Computed values

- monoclinic Ca₄Y₇PbO₁₆ in C2/m, No. 12, far pair: r2SCAN+rVV10 E_int of the pair (< 0 for attraction) -0.733 eV
- In5SnSe6 in Cm, far pair: DFT-PBEsol (remark: doubtful) E_int of the pair (< 0 for attraction) 0.770 eV
- monoclinic Cu₇IrAl₈O₁₆ in C2/m, No. 12, close pair: DFT-HSE06 (remark: doubtful: it includes the strain energy of another functional's geometry) E_int of the pair (< 0 for attraction) -1.772 eV
- monoclinic In₄Al₇GeAs₁₀Sb₂ in Pm, No. 6, close pair: DFT-r2SCAN (remark: doubtful) E_int of the pair (< 0 for attraction) -0.121 eV
- triclinic ScAg₃As₂O₇N in P1, No. 1, middle pair: DFT-r2SCAN (remark: doubtful: the reference from which the result counts may be unsound) E_int of the pair (< 0 for attraction) -0.467 eV
- Ru4SeCl9Br2 in Cm, close pair: r2SCAN+D3(BJ) (remark: doubtful: the reference from which the result counts may be unsound) E_int of the pair (< 0 for attraction) -0.014 eV
- monoclinic Co₃Ni₂ZnSi₉ in C2, No. 5, middle pair: GFN1-xTB (tight binding) (remark: doubtful: it includes the strain energy of another functional's geometry) E_int of the pair (< 0 for attraction) -0.057 eV
- Ru8PbB9 in Cc, middle pair: DFT-HSE06 (remark: doubtful: it includes the strain energy of another functional's geometry) E_int of the pair (< 0 for attraction) 0.139 eV